* ScNiGe2 (Immm): DFT (r2SCAN) atomic volume 16.1 Å³/atom